First-principles data

* amorphous HfO2 with 6.7 OH groups/nm², Cl atom (bonded to Sn, and to Hf of the surface) of intact adsorbed SnCl4, surface coverage 0.84 nm⁻²: PBEsol ΔSCF on r2SCAN+rVV10 geometries (remark: not checked against measurements; one small patch, and a learned potential made the glass) Cl 2p3/2 XPS chemical shift referenced to the Cl atom bonded to Sn in the free SnCl4 molecule -3.08 eV